Calculated properties

According to optB88-vdW, the (010) face of NbPdSi (space group Pnma) (9.4 Å thick) has an electron work function of 4.62 eV.

According to r²SCAN, the (001) face of Pt8W (space group I4/mmm) (5.8 Å thick) has an electron work function of 5.42 eV.

At the HSE level, the (10-10) face of Al3RhSc3Si2 (space group P-62m) (22.8 Å thick) shows an electron work function of 3.46 eV.

According to HSEsol, the (100) face of BaMg2Si2 (space group I4/mmm) (6.9 Å thick) has an electron work function of 3.50 eV.

According to BEEF-vdW, the (11-20) surface of MgHf2C (space group R3m) (8.1 Å film) has an electron work function of 3.59 eV.

According to r²SCAN, the (110) face of RhTi2W (space group P4/mmm) (4.4 Å thick) has an electron work function of 4.11 eV.

According to r²SCAN, the (010) face of ordered Rb0.5K0.5N2 (space group C2/m) (4.4 Å thick) has an electron work function of 1.28 eV.

According to r2SCAN+SOC, the (110) face of CoTa (space group Cmcm) (8.5 Å thick) has an electron work function of 4.17 eV.